Computed values

Calculations on F interstitial in a stack of monoclinic HfO2(010) between two TiN(001) electrodes with 7.5 more O per nm² (host: monoclinic HfO2, distance from electrode surface plane: 10.8 Å at interface 2, defects per unit area: 9.4×10¹³ cm⁻²) with DFT-HSE06 (remark: one site in one model; far spins add noise; only one void was searched; not checked against measurements) yield a defect formation energy at the electrode Fermi level, referenced to F2 molecules of -1.79 eV.